1. reduced-density amorphous InGaZnO4 (ρ = 5.53 g cm⁻³), Ga atom (neighbours O at 1.76, 1.86, 1.90 and 2.13 Å; nearest metal Zn at 2.76 Å; 2.57 Å from the defect) at an O vacancy (charge +2; the missing O was bonded to 1 In and 2 Ga; nearest metals In at 2.1 Å, Ga at 2.6 Å, Ga at 2.6 Å, In at 3.3 Å and Zn at 3.4 Å): LAK on r2SCAN geometries (remark: such values missed their lab check; a learned potential made the glass) quadrupole coupling C_Q of ⁷¹Ga 42.8 MHz, field-gradient asymmetry η 0.73
2. amorphous SiO2 with 4.1 OH per nm², RuO4 adsorbed on a full inhibitor layer of trimethoxy(phenyl)silane (bound by SiPh(OMe)3 + H* → SiC8H11O2* + CH4O; 2.1 per nm²), less one molecule per cell,, 1.45 nm² cell: transition-state theory on optB88-vdW//r2SCAN+rVV10 (remark: not checked against measurements; one patch of a glass that a learned potential made; the reference layer relaxed to a lower form; the slab has a lower form; with estimated vibrations) Arrhenius activation energy of molecular desorption (250 °C) 0.56 eV, log10 of the rate constant of molecular desorption in s⁻¹ (150 °C) 8.7, log10 of the rate constant of molecular desorption in s⁻¹ (250 °C) 10.0, log10 of the rate constant of molecular desorption in s⁻¹ (350 °C) 10.8
3. SiCl3* → SiCl2* + Cl* on the Mo/Si-terminated (110) surface of tetragonal MoSi2: optB88-vdW//rev-vdW-DF2 (remark: not checked against measurements) reaction energy (each species adsorbed separately) -0.08 eV
4. bare (0001) facet of β-phase Si3N4, band of the C-H stretch of CH2 bonded to C and N (the 3rd highest in wavenumber of 3 such; one mode per cell) at the reacting site after the step Hf(NEtMe)4 → Hf(NEtMe)3* + NEtMe*, 1.5 nm² supercell: rev-vdW-DF2 (remark: such values missed their lab check in r2SCAN+rVV10; the product may have lower forms) harmonic wavenumber 2748 cm-1
5. monoclinic Al7 N8 Sc1 in Cm, point defect W_Al, chemically ordered alloy, 2a site, 4 N neighbors, mean bond length 1.91 Å: HSE06 (remark: spin-orbit coupling matters here, and is left out; less sure for a partly filled d or f shell; the host's gap may be too narrow) transition level above valence band (+3/+2) 1.72 eV, transition level below conduction band (+3/+2) 3.66 eV, transition level above valence band (+2/+1) 2.48 eV, transition level below conduction band (+2/+1) 2.90 eV, transition level above valence band (+1/0) 3.71 eV, transition level below conduction band (+1/0) 1.67 eV
6. RuHOF3(ads) → RuOF3(ads) + H(ads) on the Ru(0001) surface: harmonic transition-state theory on RPBE//rev-vdW-DF2 (remark: further bonds break past the saddle) log10 of the forward rate constant in s⁻¹ (200 °C) 10.1, log10 of the forward rate constant in s⁻¹ (300 °C) 10.7, log10 of the forward rate constant in s⁻¹ (400 °C) 11.2, log10 of the backward rate constant in s⁻¹ (300 °C, per site at unit coverages) 6.0
7. reaction Ir(MeCp)(chd)* → Ir(cyclo[CH2CHCHCHCHCH])(MeCp)* + H* on Ir(111) precovered with 1.2 (MeCp) per nm², 1.61 nm² cell, chd: 1,3-cyclohexadiene: harmonic transition-state theory on r2SCAN+rVV10//rev-vdW-DF2 (remark: the same calculation in rev-vdW-DF2 missed its lab check on clean surfaces' barriers; any barrier to entering the layer is left out; may be too fast, as any rise to the separated fragments isn't counted) log10 of the reaction probability per collision from the gas (300 °C, if the layer doesn't block it) 0.0
8. Si(100)-2×1 fully covered by H–Si–Si–OH dimers with the same orientation along the row, MoO2Cl2 adsorbed on a full inhibitor layer of (dimethylamino)trimethylsilane (bound by SiMe3(NMe2) + H* → SiC3H9* + C2H7N; 3.4 per nm²), less one molecule per cell,, 1.18 nm² surface unit cell: HSE06-D3(BJ)//r2SCAN+rVV10 (remark: not checked against measurements) molecular adsorption energy (negative if bound) -0.93 eV
9. the reaction AlH(CH3)2I* → Al(CH3)2I* + H* on Al-terminated θ-CuAl2(001): optB88-vdW//rev-vdW-DF2 (remark: the same calculation in rev-vdW-DF2 missed its lab check) activation barrier from the adsorbed reactant 0.41 eV
10. Mo(110) (clean surface), C atom (bonded to 3 H and Si; one of 2 alike) of intact adsorbed SiMe2(NMe2)2, surface coverage 0.89 nm⁻²: r2SCAN+rVV10 (remark: at best metastable, as a reacted form is lower) shortest bond length C-H 1.09 Å, longest bond length C-H 1.10 Å, bond length C-Si 1.86 Å, height above the adsorbate-free surface's top heavy atom 3.2 Å
11. a-In–Ga–Zn–O with cation ratio In:Ga:Zn = 2:1:2, O atom (bonded to 3 Zn at 1.90 to 1.92 Å), defect-free, melt-quenched sample 2: r²SCAN (remark: such values missed their lab check; a learned potential made the glass) quadrupole coupling C_Q of ¹⁷O 3.20 MHz, field-gradient asymmetry η 0.38
12. a single Ir adatom on Cu(111) under 1.5% of biaxial compression: transition-state theory on PBEsol with r2SCAN+rVV10's prefactor (remark: not checked against measurements; only a scale, as the barrier is under 3 kT) rate per path of hopping in the easiest direction (250 °C) 2.3e+11 s⁻¹, rate per path of hopping in the easiest direction (400 °C) 3.7e+11 s⁻¹
13. Mo-doped monoclinic Hf0.5Zr0.5O2 (P21/c) with 12.5% of cation sites doped and charge-compensating cation vacancies on 6.25% of cation sites, σ = 0, single SQS configuration, Zr14Hf12Mo4O64: PBEsol (remark: not checked against measurements) shortest edge of the pseudocubic cell 5.073 Å, middle edge of the pseudocubic cell 5.170 Å, longest edge of the pseudocubic cell 5.300 Å
14. clean monoclinic HfO2(-111) surface, band of the umbrella of CH3 bonded to Si (3 modes per cell) at the reacting site after the step SiMe3(NMe2) → SiMe3* + NMe2*, 1.3 nm² supercell: PBEsol (remark: not checked against measurements; the product may have lower forms) infrared intensity (per cell, field normal to the surface) 16 km/mol
15. interstitial Mo in amorphous HfSiO4, EF = (E_VBM + E_CBM)/2: r2SCAN+rVV10 on r2SCAN geometries (remark: not checked against measurements; a learned potential made the glass; a higher charge may be more stable) most stable charge state 2 e
16. ScPt2Si in Cmcm, r2SCAN structure, axes a < c < b: HSE06 mean Fermi velocity 7.71 ×10⁵ m/s